Simulation summary

Within r²SCAN, LaIrGa2Al4 (No. 123) (remark: metallic, and in good metals electrons carry most of the heat) is found to have a K/μ of 1.60, a longitudinal acoustic velocity of 5.40 km s⁻¹, a transverse sound velocity of 3.15 km s⁻¹, an average sound velocity of 3.50 km s⁻¹, a Debye temp. of 392 K and a lower limit of lattice thermal conductivity of 0.92 W/mK.
Within r²SCAN, YHfCo2Zn (Imm2) (remark: metallic, and in good metals electrons carry most of the heat) is found to have a K/μ of 2.62, a longitudinal acoustic velocity of 4.44 km s⁻¹, a transverse sound velocity of 2.23 km s⁻¹, an average sound velocity of 2.50 km s⁻¹, a Debye temp. of 291 K and a lower limit of lattice thermal conductivity of 0.76 W/mK.
beta-Y5Mg24 was studied in r²SCAN (remark: metallic, and in good metals electrons carry most of the heat), where its K/μ equals 1.85, its longitudinal acoustic velocity equals 5.46 km s⁻¹, its transverse sound velocity equals 3.06 km s⁻¹, its average sound velocity equals 3.41 km s⁻¹, its Debye temp. equals 349 K and its lower limit of lattice thermal conductivity equals 0.76 W/mK.
Within r2SCAN+rVV10, La2InSb (No. 63) (remark: metallic, and in good metals electrons carry most of the heat) is found to have a K/μ of 1.92, a longitudinal acoustic velocity of 3.77 km s⁻¹, a transverse sound velocity of 2.09 km s⁻¹, an average sound velocity of 2.32 km s⁻¹, a Debye temp. of 213 K and a lower limit of lattice thermal conductivity of 0.42 W/mK.
Within r²SCAN, Sc2Nb3Ge4 (No. 62) (remark: metallic, and in good metals electrons carry most of the heat) is found to have a K/μ of 1.61, a longitudinal acoustic velocity of 6.19 km s⁻¹, a transverse sound velocity of 3.61 km s⁻¹, an average sound velocity of 4.00 km s⁻¹, a Debye temp. of 458 K and a lower limit of lattice thermal conductivity of 1.1 W/mK.
Within r²SCAN, AgScSe2 (No. 160) is found to have a K/μ of 3.42, a longitudinal acoustic velocity of 4.01 km s⁻¹, a transverse sound velocity of 1.84 km s⁻¹, an average sound velocity of 2.07 km s⁻¹, a Debye temp. of 215 K and a lower limit of lattice thermal conductivity of 0.52 W/mK.
YCo2Al2B (No. 123) was studied in r²SCAN (remark: metallic, and in good metals electrons carry most of the heat), where its K/μ equals 1.42, its longitudinal acoustic velocity equals 7.03 km s⁻¹, its transverse sound velocity equals 4.24 km s⁻¹, its average sound velocity equals 4.68 km s⁻¹, its Debye temp. equals 577 K and its lower limit of lattice thermal conductivity equals 1.5 W/mK.
ScZrGa (No. 69) was studied in r²SCAN (remark: metallic, and in good metals electrons carry most of the heat), where its K/μ equals 2.21, its longitudinal acoustic velocity equals 5.10 km s⁻¹, its transverse sound velocity equals 2.71 km s⁻¹, its average sound velocity equals 3.03 km s⁻¹, its Debye temp. equals 328 K and its lower limit of lattice thermal conductivity equals 0.78 W/mK.